First-principles data

Q: What does DFT-r2SCAN give for CaNi12 [I4/mmm]?
A: The density ρ is 8.00 g/cm^3, the energy above the convex hull of competing phases is 43 meV atom⁻¹, the atomization energy per atom is 4.45 eV per atom and the DOS at EF is 1.21 per eV per atom.

Q: What does r²SCAN+U give for LiFeO2 [R-3m]?
A: The density ρ is 4.78 g/cm^3.
Measurements on LiFeO2 (cubic, Fm-3m) find a density of 4.368 g/cm³ (single crystal).

Task: estimate the DFT-r2SCAN result for K2BaPo2 [C2/m].
Answer: density ρ 4.23 g/cm^3, energy above the convex hull of competing phases 57 meV atom⁻¹ and atomization energy per atom 2.97 eV per atom

Task: estimate the DFT-r2SCAN result for Cr6Re5C7 [P-6m2].
Answer: density ρ 12.39 g/cm^3, energy above the convex hull of competing phases 92 meV atom⁻¹, atomization energy per atom 6.16 eV per atom and DOS at EF 0.36 per eV per atom

Q: What does DFT-r2SCAN give for NiReO4 [P2_1/c]?
A: The density ρ is 8.14 g/cm^3, the energy above the convex hull of competing phases is 60 meV atom⁻¹, the atomization energy per atom is 5.44 eV per atom and the DOS at EF is 0.30 per eV per atom.

Task: estimate the DFT-r2SCAN result for YHf2TiN4 [P6_3/mmc].
Answer: density ρ 9.70 g/cm^3, energy above the convex hull of competing phases 70 meV atom⁻¹, atomization energy per atom 6.97 eV per atom and DOS at EF 0.21 per eV per atom

Task: estimate the DFT-r2SCAN result for GdYCu2Te4 [Cccm].
Answer: density ρ 6.25 g/cm^3, energy above the convex hull of competing phases 72 meV atom⁻¹ and atomization energy per atom 4.13 eV per atom

Q: What does DFT-r2SCAN give for LuVNi2Sb2 [I-42d]?
A: The density ρ is 8.70 g/cm^3, the energy above the convex hull of competing phases is 65 meV atom⁻¹, the atomization energy per atom is 4.44 eV per atom and the DOS at EF is 0.46 per eV per atom.

Q: What does DFT-r2SCAN give for PaN [P6_3/mmc]?
A: The density ρ is 13.29 g/cm^3, the energy above the convex hull of competing phases is 158 meV atom⁻¹, the atomization energy per atom is 7.21 eV per atom and the DOS at EF is 0.51 per eV per atom.

Task: estimate the DFT-r2SCAN result for beta-MoNi4.
Answer: density ρ 9.70 g/cm^3, energy above the convex hull of competing phases 6 meV atom⁻¹, atomization energy per atom 4.89 eV per atom and DOS at EF 1.06 per eV per atom

Task: estimate the r²SCAN+U result for Li2MnSiO4 [P1].
Answer: density ρ 3.15 g/cm^3 and energy above the convex hull of competing phases 19 meV atom⁻¹

Task: estimate the DFT-r2SCAN result for ZrNbF8 [Cmmm].
Answer: density ρ 4.12 g/cm^3, energy above the convex hull of competing phases 72 meV atom⁻¹ and atomization energy per atom 5.49 eV per atom

Q: What does DFT-PBE give for MnFeP4 [P2/m]?
A: The density ρ is 4.98 g/cm^3, the energy above the convex hull of competing phases is 26 meV atom⁻¹, the atomization energy per atom is 4.29 eV per atom and the DOS at EF is 0.39 per eV per atom.

Q: What does DFT-PBE give for KSnF5 [P6_3/mmc]?
A: The density ρ is 1.67 g/cm^3, the energy above the convex hull of competing phases is 50 meV atom⁻¹ and the atomization energy per atom is 3.96 eV per atom.

Task: estimate the r²SCAN+U result for MgTiF6 [R-3].
Answer: density ρ 2.92 g/cm^3 and energy above the convex hull of competing phases -65 meV atom⁻¹

Q: What does r²SCAN+U give for KCoSnO4 [P2_1/m]?
A: The density ρ is 4.72 g/cm^3 and the energy above the convex hull of competing phases is 25 meV atom⁻¹.

Task: estimate the DFT-r2SCAN result for Ca2Ir3Si [R-3m].
Answer: density ρ 11.04 g/cm^3, energy above the convex hull of competing phases 59 meV atom⁻¹ and DOS at EF 0.56 per eV per atom

Task: estimate the r²SCAN+D4 result for NO2 [R-3m].
Answer: density ρ 2.11 g/cm^3
In the lab, NO2 (solid, Im-3) shows a density of 1.979 g/cm³ (78 K).

Task: estimate the DFT-PBE result for SrCaSn [P-62m].
Answer: density ρ 3.84 g/cm^3, energy above the convex hull of competing phases 26 meV atom⁻¹, atomization energy per atom 2.89 eV per atom and DOS at EF 0.03 per eV per atom

Task: estimate the DFT-r2SCAN result for TlCuHfSe3 [Cmcm].
Answer: density ρ 7.91 g/cm^3, energy above the convex hull of competing phases -12 meV atom⁻¹ and atomization energy per atom 4.32 eV per atom

Task: estimate the DFT-r2SCAN result for LiTiO2 [C2].
Answer: density ρ 4.11 g/cm^3, atomization energy per atom 5.84 eV per atom and DOS at EF 0.189 per eV per atom
As measured, LiTiO2 (Fm-3m) has a density of 3.8 g/cm³ (powder, cubic, disordered Li and Ti).

Task: estimate the DFT-r2SCAN result for CsBe2H5 [C2].
Answer: density ρ 2.44 g/cm^3 and atomization energy per atom 2.72 eV per atom

Task: estimate the r²SCAN+U+rVV10 result for FeTiO3 [P-1].
Answer: density ρ 4.79 g/cm^3 and energy above the convex hull of competing phases -22 meV atom⁻¹
In the lab, FeTiO3 (ilmenite, R-3) shows a density of 4.72 g/cm³ (from specific gravity).

Task: estimate the r²SCAN+rVV10 result for Na4HgAs2 [P63/mmc].
Answer: density ρ 3.79 g/cm^3, energy above the convex hull of competing phases 10 meV atom⁻¹ and atomization energy per atom 2.11 eV per atom

Q: What does DFT-r2SCAN give for Na3NCl6 [C2/m]?
A: The density ρ is 2.03 g/cm^3 and the atomization energy per atom is 2.83 eV per atom.

Task: estimate the DFT-r2SCAN result for ScAuSi [P-6m2].
Answer: density ρ 8.46 g/cm^3, energy above the convex hull of competing phases -57 meV atom⁻¹, atomization energy per atom 4.83 eV per atom and DOS at EF 0.12 per eV per atom

Task: estimate the DFT-r2SCAN result for BaPdP2 [Cmcm].
Answer: density ρ 5.52 g/cm^3, atomization energy per atom 4.17 eV per atom and DOS at EF 0.08 per eV per atom

Task: estimate the r²SCAN+rVV10 result for Cs2Sc5SbS10 [Pm].
Answer: density ρ 3.55 g/cm^3, energy above the convex hull of competing phases 17 meV atom⁻¹ and atomization energy per atom 5.02 eV per atom

Task: estimate the DFT-r2SCAN result for LaPt2Al2 [I4/mmm].
Answer: density ρ 9.83 g/cm^3, energy above the convex hull of competing phases -33 meV atom⁻¹, atomization energy per atom 5.70 eV per atom and DOS at EF 0.62 per eV per atom

Q: What does r²SCAN+rVV10 give for YTiSi [P4/nmm]?
A: The density ρ is 4.45 g/cm^3, the energy above the convex hull of competing phases is -32 meV atom⁻¹ and the atomization energy per atom is 5.45 eV per atom.

Q: What does DFT-r2SCAN give for ScCuGe [R3m] (NM calculation)?
A: The density ρ is 6.04 g/cm^3, the atomization energy per atom is 4.58 eV per atom and the DOS at EF is 0.20 per eV per atom.

Task: estimate the DFT-r2SCAN result for PrInN2 [Pna2_1].
Answer: density ρ 6.48 g/cm^3